Computed values

According to SevenNet-0 (machine-learned potential), F_O in Br2 Na4 O1 (space group I4/mmm) (1 in every 5 substituted) has a substitution energy of -2.0 eV.
According to vdW-DF-cx, In_Au in hcp gold (space group P63/mmc) (1 in every 36 substituted) (remark: doubtful: it includes the strain energy of another functional's geometry) has a substitution energy of -0.3 eV.
At the rVV10 level, As substituting for Te (site 4 of 5) in W2Mo2Te5SSe2 (space group Cm) (1 in 10) shows a substitution energy of 0.5 eV.
At the DFT-r2SCAN level, Ti_Nb in fergusonite yttrium niobate (space group C2/c) (1 in every 4 substituted) shows a substitution energy of 2.0 eV.
According to DFT-PBE, Ca_Na in sodium molybdenum selenide NaMo3Se3 (space group P63/m) (1 in every 4 substituted) (remark: doubtful: it includes the strain energy of another functional's geometry) has a substitution energy of -0.5 eV.
At the revPBE level, I_Se (next to 3 Bi) in a sheet of Bi3 Sb1 Se3 Te3 (1 in every 6 substituted) (remark: doubtful: it includes the strain energy of another functional's geometry) shows a substitution energy of 0.4 eV.
At the PET-OMat-S (machine-learned potential) level, Pb_As (next to 3 Hf and 6 Ru) in As2 Hf3 P1 Ru3 (space group P3) (1 in every 6 substituted) shows a substitution energy of 2.5 eV.
At the PET-OMat-S (machine-learned potential) level, Ga substituting for Zn (site 1 of 2) in MgZnO2 (space group P3m1) (1 in 8) shows a substitution energy of 0.2 eV.
At the DFT-r2SCAN level, Zr_Y in YAlO3 (yttrium orthoaluminate) (space group Imma) (1 in every 8 substituted) (remark: doubtful: it includes the strain energy of another functional's geometry) shows a substitution energy of 3.0 eV.
At the DFT-PBEsol level, Ga substituting for Sn (site 2 of 2) in NaBiSn2O6 (space group R3) (1 in 6) shows a substitution energy of 1.1 eV.
At the MACE-MPA-0 (machine-learned potential) level, Al_Co in cobalt platinum silicide CoPtSi4 (space group R-3m) (1 in every 4 substituted) shows a substitution energy of 2.9 eV.
At the DFT-PBEsol level, Ni substituting for Co in CoAl7 (space group P-1) (1 in 4) shows a substitution energy of -0.2 eV.